Simulation summary

Crystal; System; Functional; Remark; Result
vitreous Ta₂O₅; reaction Ta-O + H2S → Ta-SH + H-O of one molecule with one Ta-O bond, for one 1.84 Å Ta–O bond chosen for its low-energy transition state, attacked Ta coordinated by 6 O, leaving O by 2 Ta, Ta–O–Ta angle 141°; r2SCAN+rVV10; "a learned potential made the glass; other bonds change too"; zero-point contribution to the precursor-state energy (referenced to the gas-phase molecule and pristine glass) 0.12 eV
sphalerite ZnTe; As dopant on a Te site, q = -1; GGA-PBEsol; -; diagonal element of the isotropic on-site force-constant matrix of As 10.5 eV/Å²
the reaction Ir(C2H4)2(acac)* + H* → Ir(C2H4)2* + Hacac* on Ir(211); Hacac: acetylacetone (enol), acac: acetylacetonate; harmonic transition-state theory on rev-vdW-DF2; "this method missed its lab check on barriers; DFT didn't follow the whole path"; "log10 of the forward rate constant in site⁻¹ s⁻¹ at 200 °C and unit coverages 4.3; log10 of the forward rate constant in site⁻¹ s⁻¹ at 300 °C and unit coverages 5.9; log10 of the forward rate constant in site⁻¹ s⁻¹ at 400 °C and unit coverages 7.0; log10 of the reverse rate constant in s⁻¹ at 300 °C, per site at unit coverages -8.7"
alpha-Al₂O₃; Y-N pair (Y(Al)–N(O)), charge 0, spin 1/2, about C1 symmetry, nucleus: Y with 5 O at 2.06 to 2.28 Å and 1 N at 2.31 Å, part of the defect, 2.31 Å from the atom with the most spin; r2SCAN on HSE06 geometries; -; atomic spin population (Voronoi partitioning) 0.026 electrons
a-In-Zn-O (cation ratio In:Zn = 5:1); "In atom (bonded to 5 O; 3.88 Å from the defect) at an O vacancy (charge 0; the missing O was bonded to 3 In; nearest metals In at 1.5 Å, In at 1.9 Å, In at 2.7 Å, In at 2.8 Å and Zn at 2.9 Å)"; HSE06 on r2SCAN geometries; "such values missed their lab check, which had only other elements; a learned potential made the glass"; ¹¹⁵In quadrupolar coupling constant C_Q 211 MHz
a-Ga-Zn-O (cation ratio Ga:Zn = 5:1); "Ga atom (bonded to 4 O; 3.06 Å from the defect) at interstitial H (charge -1; as H on metal; nearest metals Zn at 1.6 Å, Ga at 1.7 Å, Ga at 3.0 Å, Ga at 3.1 Å and Ga at 3.6 Å)"; HSE06 on r2SCAN geometries; "such values missed their lab check; a learned potential made the glass; usually not the lowest form at this charge; the sign means little, as η is near 1"; ⁷¹Ga quadrupolar coupling constant C_Q 14.4 MHz
m-HfO₂(1̄11), clean surface; etch step F2(g) → F (on 1 Hf) + F (on 2 Hf), with the surface's O-Hf and O-O formed, and Hf-O parted (F2 breaking its F-F bond), A = 1.31 nm² per surface cell; RPBE//r2SCAN+rVV10; "not checked against measurements; other bonds change too"; ΔE from the separated reactants to the product -2.48 eV
elementary step C₂H₅* → CH₃CH* + H* on the Al/Cu-terminated η2-CuAl(001) surface, with cell axes ordered b < c < a; -; harmonic transition-state theory on optB88-vdW//rev-vdW-DF2; the same calculation in rev-vdW-DF2 missed its lab check on barriers; "log10 kf(200 °C) in s⁻¹ -4.5; log10 kf(300 °C) in s⁻¹ -1.5; log10 kf(400 °C) in s⁻¹ 0.6; log10 of the reverse rate constant in s⁻¹ at 300 °C, per site at unit coverages 1.8"